Simulation summary

Formula; Space group; System; Theory; Result
tetragonal Fe₅Pb; P4/mmm, No. 123; -; MS1; heat of formation 0.23 eV atom⁻¹
monoclinic Au₃Cu₇; C2/m, No. 12; -1.2% strain applied along the [100] axis; HISS; calculated VBM–CBM gap 0.00 eV